* cubic Hf-Pd-Au compound HfPd₄Au [F4̄3m]: HSE06 hybrid DFT E_f -0.53 eV atom⁻¹
* orthorhombic Ba₂PbSrO₄ (barium lead strontium oxide) [Cmmm]: r2SCAN meta-GGA E_f -2.37 eV atom⁻¹